Relaxed structures from a DFT study of a Ga vacancy near the interface of SiO2 on GaN(1-100)

They can include metastable forms and reference structures, such as a clean host or a free molecule. Learned potentials proposed many of the starting structures, and made any amorphous part.

A periodic cell (Ga79H4N80O70Si35, charge -3), relaxed in r2SCAN:
268
Lattice="12.7344 0 0 0 10.3688 0 -0.7418 0.9081 25.2844" pbc="T T T"
N 10.896 4.875 0.465
N 1.439 10.092 0.456
N 1.428 4.8 0.648
N 4.588 4.865 0.624
Ga 1.323 8.125 0.607
N 10.748 9.773 0.615
Ga 1.442 2.851 0.65
N 7.715 4.607 0.709
Ga 10.932 7.854 0.687
Ga 7.765 8.014 0.697
Ga 12.278 0.689 0.757
Ga 4.633 2.893 0.797
Ga 4.539 8.099 0.794
N 4.597 10.047 0.79
N 7.69 9.971 0.862
Ga 7.824 2.686 0.989
Ga 9.397 5.297 1.546
Ga 12.452 5.355 1.456
Ga 2.897 0.331 1.636
N 0.009 2.215 1.641
Ga 6.193 5.431 1.65
Ga 2.962 5.52 1.577
N 12.569 7.359 1.61
N 2.907 7.467 1.647
Ga 9.354 0.206 1.732
N 3.04 2.27 1.666
N 9.308 7.28 1.667
N 6.15 7.38 1.673
Ga 6.15 0.286 1.798
N 9.327 2.059 1.836
N 6.124 2.219 1.828
Ga 12.511 2.772 3.366
N 2.974 4.824 3.427
N 12.513 4.764 3.378
Ga 12.525 8.045 3.421
Ga 9.386 2.782 3.513
Ga 2.953 2.856 3.477
N 9.343 4.748 3.455
N 6.151 4.805 3.501
Ga 2.921 8.05 3.477
Ga 6.159 8.009 3.504
Ga 9.35 7.952 3.47
N 12.511 9.924 3.542
N 2.948 10.005 3.467
Ga 6.16 2.845 3.597
N 9.339 9.889 3.562
N 6.143 9.958 3.591
Ga 1.311 0.259 4.341
Ga 1.341 5.425 4.319
Ga 10.953 5.394 4.332
Ga 7.774 0.236 4.432
Ga 10.972 0.204 4.372
Ga 4.522 0.261 4.413
N 1.383 2.214 4.421
N 10.972 2.165 4.445
Ga 7.777 5.411 4.38
Ga 4.542 5.453 4.378
N 10.949 7.334 4.41
N 1.37 7.367 4.423
N 4.533 7.401 4.418
N 7.742 7.356 4.438
N 4.536 2.213 4.462
N 7.752 2.186 4.504
Ga 1.367 2.837 6.213
Ga 10.946 2.822 6.227
N 1.367 4.796 6.212
N 4.555 4.806 6.244
N 10.937 4.778 6.228
Ga 1.368 8.033 6.225
Ga 4.538 8.03 6.243
Ga 7.753 8.015 6.245
Ga 10.951 8.015 6.212
Ga 4.549 2.849 6.258
Ga 7.759 2.835 6.281
N 7.755 4.79 6.256
N 1.386 9.979 6.251
N 4.541 9.979 6.264
N 7.745 9.963 6.29
N 10.925 9.959 6.28
Ga 2.946 5.443 7.125
Ga 6.159 5.438 7.137
Ga 9.358 5.424 7.141
Ga 12.518 5.431 7.133
Ga -0.208 10.602 7.139
Ga 6.141 10.617 7.143
N -0.211 2.191 7.18
N 2.96 2.206 7.172
N 6.149 2.204 7.192
N 9.352 2.196 7.21
N -0.198 7.382 7.213
N 2.953 7.393 7.213
N 6.136 7.387 7.178
N 9.358 7.374 7.17
Ga 2.949 10.621 7.153
Ga 9.351 10.609 7.157
Ga -0.224 2.841 8.975
Ga 2.961 2.849 8.965
Ga 9.344 2.842 9.018
Ga 6.159 2.852 8.992
N -0.221 4.799 9.007
N 2.953 4.807 8.986
N 6.164 4.806 9.004
N 9.35 4.793 9.014
Ga -0.185 8.026 9.039
Ga 2.953 8.036 9.043
Ga 6.136 8.029 8.994
Ga 9.365 8.026 8.975
N -0.207 9.972 9.01
N 2.961 9.98 9.01
N 6.138 9.978 8.995
N 9.341 9.979 9.019
N 1.371 2.186 9.876
N 4.564 2.197 9.887
Ga 7.764 5.419 9.922
Ga 10.93 5.421 9.941
Ga 1.366 5.464 9.903
Ga 4.554 5.455 9.869
N 7.757 7.371 9.87
Ga 1.377 10.589 9.928
Ga 4.548 10.607 9.907
Ga 7.729 10.636 9.873
Ga 10.943 10.616 9.904
N 7.737 2.223 9.969
N 10.933 2.207 9.96
N 4.545 7.403 9.994
N 10.95 7.375 9.959
N 1.399 7.407 10.091
Ga 1.379 2.88 11.635
Ga 7.768 8.05 11.64
Ga 4.551 2.862 11.664
N 1.357 4.843 11.731
N 4.56 4.819 11.687
N 4.53 9.974 11.745
N 7.715 9.995 11.689
N 10.946 9.964 11.74
Ga 7.715 2.848 11.809
Ga 10.942 2.856 11.778
N 7.782 4.791 11.801
N 10.905 4.804 11.813
Ga 4.571 8.039 11.839
Ga 10.953 8.015 11.765
N 1.385 9.942 11.771
Ga 1.403 8.02 11.998
N 2.952 2.243 12.535
N -0.157 2.153 12.625
Ga 2.98 5.426 12.649
Ga 6.146 5.396 12.646
N 6.247 7.353 12.623
Ga 9.322 10.596 12.593
N 6.09 2.159 12.733
N 9.337 2.161 12.658
N 9.316 7.435 12.656
Ga -0.203 10.55 12.696
Ga 2.957 10.627 12.722
Ga 6.131 10.562 12.673
Ga -0.219 5.37 12.756
Ga 9.338 5.452 12.795
N -0.247 7.325 12.918
N 3.1 7.377 13.119
H 9.359 2.437 13.642
Si 2.903 2.882 14.168
O 5.989 4.438 14.191
O 2.89 4.469 14.162
O 6.095 9.557 14.209
O 9.165 9.79 14.2
H 2.876 10.316 14.205
Si 0.046 2.759 14.251
Si 5.763 2.864 14.326
O -0.208 4.338 14.271
Si 6.37 7.983 14.264
Si 9.216 8.193 14.257
O -0.221 9.615 14.281
Si 12.148 8.076 14.516
O 9.438 5.042 14.578
O 1.521 2.326 14.807
O 4.282 2.38 14.838
Si 3.627 7.481 14.884
O 7.828 7.618 14.904
O 5.212 7.097 14.968
O 10.6 7.763 14.951
O 11.698 1.877 15.065
O 6.694 2.19 15.427
O 3.663 8.921 15.676
O 0.153 7.375 15.767
O 2.85 6.449 15.855
Si 9.364 4.695 16.143
O 10.323 3.454 16.515
O 7.888 4.186 16.548
Si 11.359 2.256 16.592
Si 7.267 2.737 16.831
O 8.244 1.516 17.148
O 9.743 5.816 17.233
O -0.015 2.746 17.299
Si 3.897 9.175 17.276
O 10.768 0.999 17.409
Si 0.096 7.601 17.385
Si 2.788 6.422 17.488
O 0.414 9.18 17.554
O 2.803 10.313 17.65
O 1.246 6.601 17.943
O 3.64 7.718 17.959
O 5.298 9.64 17.965
O 6.263 2.97 18.055
Si 9.351 1.079 18.2
O 3.413 5.098 18.167
O 11.487 7.327 18.219
Si 1.446 9.996 18.481
Si 10.138 6.521 18.629
O 8.981 10.012 18.746
Si 0.411 2.512 18.843
O 8.885 7.473 18.997
O 0.813 0.972 19.06
O 1.635 3.473 19.119
O 9.419 2.241 19.322
O 4.142 2.804 19.389
Si 3.099 4.028 19.362
Si 5.734 2.568 19.524
Si 5.636 9.849 19.573
O 1.846 8.996 19.653
O 6.059 1.02 19.806
O 11.943 2.917 19.813
Si 8.545 8.847 19.761
O 10.438 5.629 19.961
O 6.934 8.957 20.001
Si 10.573 2.371 20.47
O 4.312 9.568 20.475
O 6.397 3.427 20.722
O 3.127 4.68 20.822
O 3.337 7.224 20.843
Si 2.925 8.765 20.822
O 10.835 0.86 20.931
O 8.171 5.335 21.135
O 9.485 8.963 21.071
O 5.484 5.818 21.184
Si 9.773 5.103 21.38
O 10.063 3.498 21.493
Si 6.702 4.796 21.549
Si 3.895 5.899 21.532
O -0.607 8.975 21.678
Si 10.726 9.809 21.725
O 2.086 9.128 22.125
O 10.364 5.782 22.73
Si 0.594 9.317 22.766
O 0.349 10.921 23.002
O 3.486 5.842 23.094
O 6.689 4.67 23.151
O 10.433 10.188 23.223
O 2.689 0.911 23.723
O 8.24 11.197 23.736
O 5.458 11.112 23.847
O 8.284 6.561 23.904
O 5.653 6.799 24.1
O 0.547 8.481 24.131
Si 9.806 0.889 24.232
Si 1.155 1.331 24.166
Si 9.897 6.477 24.186
O 0.945 2.911 24.308
Si 6.925 5.83 24.273
O 10.421 7.977 24.312
O 10.731 2.179 24.358
Si 4.066 6.646 24.378
Si 6.887 1.216 24.535
Si 4.051 1.33 24.465
O 4.083 2.927 24.515
O 3.519 8.133 24.495
H 7.099 8.701 24.471
O 6.912 2.784 24.68
H 0.691 6.085 24.981

A periodic cell (Ga79H4N80O70Si35, charge +3), relaxed in HSE06:
268
Lattice="12.7344 0 0 0 10.3688 0 -0.7418 0.9081 25.2844" pbc="T T T"
Ga 10.474 2.761 0.233
Ga 1.851 2.965 0.274
N 10.848 4.64 0.347
Ga 1.406 8.13 0.527
N 10.684 9.808 0.547
N 1.672 10 0.456
N 1.43 4.791 0.55
N 4.575 4.883 0.62
Ga 10.914 7.967 0.591
Ga 7.752 8.072 0.64
N 7.7 4.633 0.68
N 4.658 10.074 0.744
Ga 4.69 2.946 0.812
Ga 4.552 8.124 0.753
N 7.703 10.041 0.84
Ga 7.699 2.734 0.96
Ga 12.457 5.37 1.326
Ga 9.307 5.398 1.508
N 12.551 7.327 1.53
Ga 9.38 0.202 1.643
Ga 2.994 0.304 1.582
N 2.999 2.29 1.621
Ga 6.175 5.497 1.619
Ga 2.995 5.567 1.562
N 9.336 7.313 1.616
N 12.56 1.742 1.676
N 9.425 2.171 1.716
N 6.165 7.43 1.654
N 2.921 7.474 1.66
Ga 6.163 0.277 1.769
N 12.606 0.656 1.873
N 6.128 2.221 1.853
N 12.508 4.822 3.329
Ga 3.012 2.929 3.436
N 9.338 4.807 3.4
N 2.983 4.86 3.403
Ga 12.534 7.566 3.369
Ga 9.334 7.979 3.427
Ga 9.347 2.881 3.482
N 6.155 4.844 3.47
Ga 6.163 8.021 3.494
Ga 2.963 8.062 3.466
N 2.978 10.038 3.451
N 9.352 9.955 3.495
Ga 6.161 2.9 3.612
N 6.155 9.975 3.56
Ga 12.521 2.983 3.772
Ga 4.602 0.287 4.442
Ga 7.722 0.259 4.444
N 4.53 2.241 4.436
N 7.793 2.216 4.44
N 10.941 2.22 4.446
N 1.401 2.264 4.404
Ga 1.429 5.446 4.368
Ga 10.878 5.428 4.372
Ga 4.569 5.49 4.399
Ga 7.752 5.461 4.394
N 1.366 7.426 4.405
N 4.54 7.434 4.412
N 7.766 7.404 4.412
N 10.953 7.401 4.384
Ga 1.714 0.411 4.591
Ga 10.62 0.363 4.604
N 1.369 4.834 6.196
N 4.559 4.829 6.223
N 7.764 4.815 6.222
N 10.937 4.822 6.204
N 1.37 10.001 6.238
Ga 1.397 2.903 6.33
Ga 4.562 2.879 6.277
Ga 7.762 2.865 6.283
Ga 10.916 2.889 6.349
Ga 1.375 8.032 6.278
Ga 4.557 8.046 6.27
Ga 7.754 8.034 6.264
Ga 10.957 8.017 6.265
N 4.547 10.005 6.252
N 7.762 9.993 6.26
N 10.957 9.983 6.261
Ga -0.201 0.282 7.212
Ga 3.004 0.265 7.241
Ga 6.152 0.266 7.184
N -0.208 2.23 7.162
N 2.971 2.215 7.161
N 6.162 2.221 7.155
N 9.343 2.209 7.2
Ga 2.979 5.472 7.169
Ga 6.166 5.454 7.168
Ga 9.335 5.454 7.187
Ga 12.519 5.466 7.181
N -0.196 7.415 7.201
N 2.958 7.421 7.195
N 6.15 7.406 7.162
N 9.365 7.403 7.155
Ga 9.313 10.626 7.239
Ga -0.222 2.861 9.037
Ga 2.975 2.86 9.018
Ga 6.166 2.859 9.014
N -0.22 4.813 8.99
N 2.957 4.814 8.971
N 6.17 4.81 8.986
N 9.353 4.803 9
Ga 6.143 8.03 9.028
Ga 9.37 8.024 9.023
N -0.202 9.986 9.001
N 2.961 9.981 9.017
N 6.145 9.983 8.983
N 9.351 9.98 9.018
Ga 9.333 2.857 9.073
Ga -0.176 8.036 9.098
Ga 2.96 8.035 9.093
N 1.375 2.191 9.868
N 4.573 2.196 9.877
N 10.932 2.214 9.949
Ga 1.374 5.472 9.935
Ga 4.565 5.454 9.902
N 7.763 7.371 9.865
Ga 7.726 10.636 9.916
N 7.734 2.222 9.96
Ga 7.761 5.418 9.963
Ga 10.928 5.429 9.98
N 4.554 7.403 9.984
N 10.956 7.382 9.957
Ga 1.382 10.595 9.981
Ga 4.563 10.605 9.952
Ga 10.947 10.623 9.952
N 1.401 7.415 10.081
Ga 1.378 2.878 11.67
Ga 4.558 2.85 11.699
N 1.36 4.838 11.722
N 4.561 4.806 11.685
Ga 7.771 8.038 11.671
N 4.535 9.96 11.746
N 7.72 9.983 11.691
N 10.949 9.958 11.742
Ga 7.707 2.84 11.849
Ga 10.941 2.857 11.815
N 7.782 4.779 11.798
N 10.906 4.802 11.807
Ga 10.961 8.009 11.808
N 1.385 9.936 11.778
Ga 4.574 8.027 11.881
Ga 1.418 8.02 12.067
N 2.951 2.226 12.527
N -0.163 2.149 12.618
N 6.249 7.332 12.615
Ga 9.325 10.585 12.624
N 6.09 2.138 12.734
N 9.335 2.15 12.652
Ga 2.984 5.414 12.674
Ga 6.144 5.38 12.677
N 9.32 7.422 12.654
Ga 6.135 10.547 12.704
Ga -0.203 10.552 12.728
Ga 2.963 10.619 12.749
Ga -0.213 5.373 12.773
Ga 9.336 5.443 12.828
N -0.241 7.324 12.916
N 3.096 7.367 13.112
H 9.364 2.426 13.635
Si 2.89 2.859 14.18
O 2.873 4.442 14.159
O 5.984 4.398 14.185
O 6.092 9.522 14.201
O 9.155 9.764 14.203
H 2.888 10.265 14.224
Si 0.034 2.758 14.263
O -0.19 4.336 14.254
Si 6.37 7.954 14.275
Si 9.214 8.172 14.274
O -0.224 9.603 14.278
Si 5.753 2.832 14.353
Si 12.15 8.07 14.541
O 9.434 4.994 14.577
O 1.504 2.288 14.781
O 4.268 2.346 14.822
O 5.207 7.052 14.935
Si 3.634 7.467 14.92
O 7.827 7.583 14.892
O 10.604 7.74 14.936
O 11.643 1.915 15.043
O 6.66 2.131 15.445
O 3.701 8.903 15.692
O 0.162 7.373 15.772
O 2.851 6.431 15.864
Si 9.332 4.682 16.155
O 7.875 4.114 16.518
Si 11.351 2.278 16.592
O 10.351 3.509 16.581
Si 7.266 2.672 16.84
O 8.249 1.449 17.128
O 0.012 2.729 17.25
O 9.605 5.863 17.212
Si 3.889 9.157 17.303
O 10.778 1.007 17.395
Si 0.09 7.571 17.397
Si 2.777 6.403 17.501
O 0.389 9.146 17.596
O 2.782 10.284 17.646
O 1.236 6.571 17.949
O 3.611 7.706 17.977
O 5.274 9.616 18.024
O 6.309 2.91 18.097
Si 9.361 1.028 18.175
O 3.417 5.094 18.191
O 11.467 7.266 18.193
Si 1.427 9.993 18.481
Si 10.101 6.511 18.597
Si 0.415 2.511 18.797
O 9.04 9.964 18.76
O 0.802 0.975 19.044
O 1.614 3.482 19.125
O 8.914 7.459 19.13
O 9.402 2.162 19.331
O 4.121 2.763 19.343
Si 3.091 3.992 19.34
Si 5.701 2.519 19.527
Si 5.624 9.815 19.619
O 11.926 2.921 19.747
O 1.821 9.044 19.703
Si 8.55 8.862 19.81
O 6.005 0.989 19.889
O 10.403 5.546 19.892
O 6.946 8.963 20.048
Si 10.591 2.342 20.41
O 4.326 9.48 20.553
O 6.312 3.403 20.756
O 3.16 4.59 20.84
O 3.247 7.158 20.832
Si 2.912 8.722 20.816
O 10.925 0.873 20.964
O 8.136 5.282 21.159
O 5.465 5.843 21.231
O 9.438 9.05 21.175
Si 9.735 5.018 21.263
O 10.065 3.447 21.469
Si 6.649 4.774 21.517
Si 3.86 5.859 21.49
O 12.068 8.9 21.744
Si 10.735 9.847 21.74
O 2.086 9.02 22.172
O 10.313 5.712 22.668
Si 0.59 9.186 22.753
O 3.475 5.817 23.093
O 0.366 10.781 23.063
O 6.653 4.693 23.165
O 10.55 10.31 23.28
O 2.72 1.034 23.663
O 8.221 11.107 23.669
O 5.494 0.873 23.822
O 8.254 6.629 23.939
Si 9.856 6.462 24.012
O 5.625 6.875 24.147
O 0.522 8.338 24.144
Si 9.759 0.928 24.229
Si 1.166 1.219 24.165
O 0.746 2.802 24.234
Si 6.873 5.881 24.211
O 10.214 2.504 24.297
Si 4.032 6.663 24.325
Si 4.073 1.398 24.414
O 10.494 7.847 24.396
H 7.086 8.765 24.417
Si 6.939 1.249 24.471
O 4.114 2.995 24.547
O 3.449 8.124 24.518
O 7.201 2.815 24.683
H 0.683 6.188 24.926

A periodic cell (Ga79H4N80O70Si35, charge +3), relaxed in HSE06:
268
Lattice="12.7344 0 0 0 10.3688 0 -0.7418 0.9081 25.2844" pbc="T T T"
Ga 10.47 2.748 0.226
Ga 1.87 2.968 0.259
N 10.853 4.628 0.347
N 1.431 4.79 0.548
Ga 1.408 8.132 0.524
N 10.68 9.804 0.549
N 1.65 10.015 0.467
N 4.575 4.884 0.621
Ga 10.912 7.957 0.588
Ga 7.75 8.07 0.637
N 7.701 4.63 0.681
N 4.654 10.076 0.744
Ga 4.693 2.949 0.816
Ga 4.552 8.125 0.751
N 7.699 10.041 0.836
Ga 7.704 2.734 0.966
Ga 12.459 5.372 1.329
Ga 9.309 5.393 1.509
N 12.552 7.325 1.531
Ga 9.371 0.199 1.646
Ga 2.989 0.307 1.585
N 2.993 2.292 1.621
Ga 6.176 5.498 1.62
Ga 2.995 5.569 1.563
N 9.334 7.31 1.613
N 9.439 2.166 1.72
N 6.165 7.431 1.652
N 2.921 7.477 1.657
Ga 6.16 0.275 1.77
N 6.13 2.219 1.852
N 12.497 0.421 1.983
N 12.546 10.188 2.914
N 12.508 4.818 3.327
Ga 3.009 2.931 3.438
N 9.338 4.806 3.398
N 2.983 4.862 3.4
Ga 12.535 7.61 3.37
Ga 9.331 7.979 3.427
N 2.987 10.039 3.45
Ga 9.351 2.881 3.486
N 6.156 4.842 3.468
Ga 6.163 8.022 3.494
Ga 2.966 8.065 3.465
N 9.343 9.954 3.494
Ga 6.161 2.898 3.614
N 6.155 9.975 3.56
Ga 12.52 3.004 3.831
Ga 4.598 0.286 4.441
Ga 7.724 0.256 4.443
N 4.529 2.241 4.433
N 7.793 2.215 4.438
N 10.94 2.218 4.444
N 1.401 2.259 4.394
Ga 10.877 5.438 4.369
Ga 1.431 5.456 4.365
Ga 4.57 5.489 4.398
Ga 7.752 5.46 4.394
N 1.368 7.426 4.402
N 4.541 7.432 4.409
N 7.766 7.402 4.41
N 10.952 7.402 4.38
Ga 10.643 0.347 4.585
Ga 1.686 0.393 4.567
N 1.368 4.831 6.19
N 4.559 4.828 6.22
N 7.764 4.813 6.221
N 10.937 4.82 6.199
N 1.371 10.001 6.233
Ga 1.401 2.9 6.332
Ga 4.563 2.877 6.275
Ga 7.761 2.863 6.282
Ga 1.376 8.033 6.275
Ga 4.557 8.046 6.268
Ga 7.754 8.033 6.263
Ga 10.956 8.017 6.262
N 4.548 10.004 6.25
N 7.761 9.992 6.259
N 10.955 9.982 6.256
Ga 10.911 2.887 6.352
Ga -0.201 0.278 7.206
Ga 2.999 0.261 7.232
Ga 6.152 0.263 7.181
N -0.209 2.228 7.158
N 2.973 2.213 7.159
N 6.162 2.22 7.152
N 9.341 2.207 7.199
Ga 2.978 5.471 7.166
Ga 6.166 5.453 7.167
Ga 9.335 5.453 7.184
Ga 12.519 5.465 7.178
N -0.196 7.414 7.198
N 2.958 7.419 7.192
N 6.15 7.404 7.16
N 9.365 7.402 7.152
Ga 9.316 10.622 7.232
Ga -0.222 2.859 9.034
Ga 2.975 2.858 9.015
Ga 6.165 2.857 9.011
N -0.22 4.811 8.986
N 2.956 4.812 8.968
N 6.17 4.808 8.984
N 9.353 4.801 8.997
Ga 6.143 8.028 9.026
Ga 9.369 8.023 9.02
N -0.202 9.985 8.996
N 2.96 9.98 9.012
N 6.145 9.981 8.981
N 9.351 9.979 9.014
Ga 9.332 2.855 9.072
Ga -0.176 8.034 9.094
Ga 2.96 8.034 9.09
N 1.375 2.189 9.865
N 4.573 2.194 9.874
N 10.932 2.212 9.946
Ga 1.373 5.471 9.931
Ga 4.564 5.453 9.899
N 7.762 7.369 9.862
Ga 4.562 10.603 9.948
Ga 7.726 10.634 9.913
Ga 10.947 10.621 9.948
N 7.734 2.22 9.958
Ga 7.761 5.417 9.96
Ga 10.928 5.427 9.977
N 4.553 7.401 9.982
N 10.955 7.381 9.954
Ga 1.382 10.593 9.976
N 1.401 7.413 10.078
Ga 4.558 2.849 11.696
Ga 1.378 2.876 11.667
N 1.36 4.836 11.719
N 4.561 4.804 11.682
Ga 7.771 8.037 11.668
N 4.534 9.959 11.742
N 7.719 9.981 11.688
N 10.949 9.957 11.738
Ga 7.706 2.838 11.847
Ga 10.941 2.855 11.812
N 7.781 4.778 11.795
N 10.906 4.801 11.804
Ga 10.96 8.008 11.804
N 1.384 9.934 11.774
Ga 4.574 8.026 11.877
Ga 1.417 8.018 12.063
N 2.951 2.224 12.524
N -0.163 2.148 12.615
N 9.335 2.148 12.649
N 6.248 7.331 12.612
Ga 9.324 10.583 12.621
N 6.09 2.137 12.732
Ga 2.984 5.413 12.671
Ga 6.144 5.379 12.674
N 9.319 7.42 12.651
Ga 6.134 10.545 12.7
Ga -0.203 10.55 12.724
Ga 2.962 10.618 12.746
Ga -0.214 5.372 12.769
Ga 9.336 5.442 12.825
N -0.241 7.322 12.914
N 3.096 7.365 13.109
H 9.364 2.424 13.632
Si 2.89 2.858 14.177
O 2.873 4.441 14.156
O 5.984 4.397 14.182
O 6.092 9.521 14.198
O 9.155 9.763 14.2
H 2.887 10.263 14.221
Si 0.034 2.757 14.26
O -0.19 4.335 14.252
Si 6.369 7.953 14.272
Si 9.213 8.171 14.271
O -0.224 9.602 14.275
Si 5.753 2.831 14.35
Si 12.15 8.069 14.537
O 9.433 4.992 14.574
O 1.504 2.287 14.779
O 4.267 2.345 14.82
O 5.206 7.051 14.933
Si 3.633 7.465 14.916
O 7.827 7.582 14.889
O 10.604 7.738 14.934
O 11.644 1.914 15.042
O 6.66 2.131 15.442
O 3.7 8.902 15.69
O 0.161 7.372 15.77
O 2.85 6.43 15.862
Si 9.332 4.68 16.152
O 7.875 4.112 16.517
Si 11.351 2.277 16.59
O 10.351 3.507 16.579
Si 7.265 2.671 16.838
O 8.246 1.447 17.127
O 9.606 5.863 17.208
O 0.011 2.728 17.251
Si 3.889 9.156 17.301
O 10.777 1.006 17.392
Si 0.089 7.571 17.395
Si 2.776 6.402 17.498
O 0.388 9.145 17.595
O 2.782 10.283 17.645
O 1.235 6.571 17.946
O 3.611 7.705 17.975
O 5.274 9.616 18.021
O 6.306 2.91 18.094
Si 9.36 1.026 18.172
O 3.414 5.093 18.189
O 11.466 7.265 18.191
Si 1.427 9.991 18.479
Si 10.1 6.51 18.593
Si 0.414 2.509 18.798
O 9.042 9.961 18.756
O 0.802 0.974 19.045
O 1.612 3.481 19.128
O 8.912 7.456 19.126
O 9.401 2.158 19.33
O 4.12 2.764 19.343
Si 3.089 3.992 19.34
Si 5.699 2.519 19.524
Si 5.625 9.816 19.616
O 11.924 2.917 19.748
O 1.821 9.041 19.701
Si 8.55 8.859 19.806
O 6.005 0.99 19.885
O 10.402 5.544 19.889
O 6.947 8.964 20.045
Si 10.588 2.34 20.41
O 4.326 9.482 20.55
O 6.312 3.404 20.753
O 3.159 4.593 20.838
O 3.245 7.162 20.84
Si 2.912 8.726 20.815
O 10.92 0.873 20.972
O 8.135 5.283 21.159
O 5.465 5.844 21.231
O 9.439 9.045 21.171
Si 9.733 5.016 21.26
O 10.06 3.445 21.467
Si 6.648 4.774 21.515
Si 3.859 5.861 21.491
O 12.07 8.903 21.742
Si 10.733 9.842 21.74
O 2.087 9.035 22.169
O 10.315 5.707 22.665
Si 0.591 9.194 22.751
O 3.476 5.816 23.095
O 0.358 10.786 23.068
O 6.651 4.69 23.163
O 10.545 10.295 23.284
O 2.709 1.036 23.673
O 8.222 11.11 23.67
O 5.491 0.887 23.822
O 8.258 6.622 23.941
Si 9.86 6.451 24.011
O 5.628 6.872 24.148
O 0.527 8.344 24.141
Si 9.761 0.925 24.226
Si 1.153 1.227 24.171
O 0.74 2.813 24.223
Si 6.875 5.876 24.211
O 10.228 2.498 24.293
Si 4.035 6.664 24.325
Si 4.066 1.402 24.416
O 10.499 7.836 24.397
H 7.089 8.767 24.413
Si 6.939 1.254 24.47
O 4.105 3 24.549
O 3.454 8.126 24.515
O 7.217 2.818 24.687
H 0.678 6.188 24.924
